Calculations on Li2HgAl2S5 in C2 with DFT-HSE06 yield a theoretical direct gap E_g^dir of 3.64 eV.
Calculations on K2La2Se3 in R-3m with vdW-DF-cx yield an energy cost of exfoliation per unit area (ΔE_exf) of 23.8 meV Å⁻².
Calculations on the (302) surface of YBi2Cu3O3Se3 in Pmmn with DFT-r2SCAN yield a surface energy per unit area of 0.53 J/m2.
Calculations on Mg3Ti4GeO12 in R-3 with DFT-r2SCAN yield a modulus of rigidity of 35 GPa and a Young's modulus (Y) of 87 GPa.